Computed values

According to r2SCAN+rVV10, TlBaVS<sub>4</sub> (P2<sub>1</sub>/m) has an E<sub>f</sub> of -1.34 eV per atom.
According to DFT-r2SCAN, Zr<sub>3</sub>Ni<sub>7</sub>P<sub>4</sub> (C2/m) has an E<sub>f</sub> of -0.97 eV per atom.
At the DFT-r2SCAN level, ZrIr (Cmcm) shows an E<sub>f</sub> of -0.94 eV per atom.
At the r2SCAN+U+rVV10 level, Cs<sub>2</sub>Cu<sub>2</sub>MnCl<sub>6</sub> (C2/m) shows an E<sub>f</sub> of -1.51 eV per atom.
According to DFT-r2SCAN, Ce<sub>2</sub>TaNbN<sub>6</sub> (P2<sub>1</sub>/c) has an E<sub>f</sub> of -1.48 eV per atom.
At the r2SCAN+rVV10 level, BiF<sub>5</sub> (C2/c) shows an E<sub>f</sub> of -1.97 eV per atom.
At the r2SCAN+rVV10 level, AgPdTe<sub>4</sub> (C2/m) shows an E<sub>f</sub> of -0.17 eV per atom.
According to DFT-r2SCAN, Nb6CrRh (I4/mmm) has an E<sub>f</sub> of -0.06 eV per atom.
According to r2SCAN+rVV10, Rb<sub>2</sub>TaBr<sub>4</sub>F<sub>2</sub> (C2/m) has an E<sub>f</sub> of -2.14 eV per atom.
At the r2SCAN+U level, RaV(PO4)2 (C2/m) shows an E<sub>f</sub> of -2.79 eV per atom.
At the DFT-r2SCAN level, Zn<sub>3</sub>MnSe<sub>4</sub> (P-43m) shows an E<sub>f</sub> of -0.75 eV per atom.
At the DFT-r2SCAN level, TaRuIrPt (Pmmm) shows an E<sub>f</sub> of -0.65 eV per atom.